First-principles data

o-phase Hf0.5Zr0.5O2(100) on an amorphous SiO2 layer, Zr atom (bonded to 6 O at 2.04 to 2.43 Å and 1 Zr at 3.28 Å; 2.0 Å from the defect's centre; 4.2 Å into the orthorhombic Hf0.5Zr0.5O2 from the interface) at an O vacancy (charge -2; 5.9 Å into the orthorhombic Hf0.5Zr0.5O2 from the interface) in a stack; PBEsol ΔSCF on HSE06 geometries (remark: atoms' shifts narrowly missed their lab check; one small model of the interface; the alloy is an ordered stand-in); core-level Zr 3d binding-energy shift (relative to the mean line inside the orthorhombic Hf0.5Zr0.5O2 without the defect): -1.96 eV; initial-state part of the Zr 3d shift (relative to the mean line inside the orthorhombic Hf0.5Zr0.5O2 without the defect): -1.05 eV; final-state (screening) part of the Zr 3d shift (relative to the mean line inside the orthorhombic Hf0.5Zr0.5O2 without the defect): -0.91 eV